| formula | symmetry | functional | remark | energy of formation [eV/atom] |
|---|---|---|---|---|
| Zr6CuP2 | P-62m | rMS-RPBEl | doubtful: it includes the strain energy of another functional's geometry | -0.76 |
| Mg4LaAg | P4/mmm | r2SCAN+rVV10 | - | -0.11 |
| Nb$_{2}$InC | R3m | r2SCAN | - | -0.55 |
| Sr$_{6}$SiO$_{8}$ | Fm-3m | PBEsol | - | -2.73 |